Simulation summary

crystal  symmetry  method  result
MnIr3  Pmmn  r²SCAN  mean atomic volume 13.9 Å³ per atom
Am3 La1 N4  Cmmm, no. 65  r²SCAN  ħω_p (intraband, unscreened) 1.86 eV; smallest eigenvalue of the unscreened plasma frequency tensor 1.39 eV; lowest plasmon energy 12.86 eV; solar-weighted absorptance of an optically thick sample 64 %; visible light transmittance of a 10 nm film 51 %; width of the energy range where the principal components of Re ε differ in sign 0.00 eV
Sr2Ag3Zn4Ga  P-4m2  r²SCAN  formation energy from the elements -0.24 eV/atom
Rb2SiBr6  Fm-3m  r2SCAN+rVV10  electric field gradient Vzz at Rb 0.00 ×10²¹ V/m²; electric field gradient Vzz at Si 0.00 ×10²¹ V/m²; electric field gradient Vzz at Br 41.0 ×10²¹ V/m²; Br quadrupolar asymmetry parameter ηQ 0.00; Br quadrupolar coupling magnitude 306 MHz; highest-frequency Br NQR line 153 MHz
Mn1 O8 Pd1 Sr4  Cmmm, no. 65  r2SCAN+U  density of states at the Fermi level 0.12 per eV per atom
Au1 Cu1 Se2 Te2  P2/c, no. 13  r²SCAN  ⟨q_Bader⟩(Cu) 0.33 e; ⟨q_Bader⟩(Au) -0.03 e; ⟨q_Bader⟩(Te) 0.17 e; ⟨q_Bader⟩(Se) -0.32 e
YVFe4  F-43m  r²SCAN  CIELAB lightness L* 83; a* value 1; b* 6; CIELAB chroma C* 6
C2H10Cl2N2O  P2_1/c, no. 14  r2SCAN+rVV10  valence-band separation Ev1 − Ev2 0.00 eV
Ga2 Ru3 Ta1  P4/mmm, no. 123  r²SCAN  Fermi-level density of states g(EF) in the presence of SOC 0.29 per eV per atom
B3 Co1 La1 O7  Cmme, no. 67  r2SCAN+U  compression modulus 204 GPa
Sb1 Y5 Zn2  I4/mcm, no. 140  r²SCAN  magnetic moment per atom 0.00 μB/atom
K1 Se2 Sm1  R-3m, no. 166  r2SCAN+rVV10  number of electrons in occupied 3p states per K atom 6.0; potassium 3p band centre (filled states only, valence band top at zero) -13.05 eV; number of electrons in occupied 5d states per Sm atom 1.8; number of electrons in occupied 4p states per Se atom 4.9; selenium 4p band centre (filled states only, valence band top at zero) -1.45 eV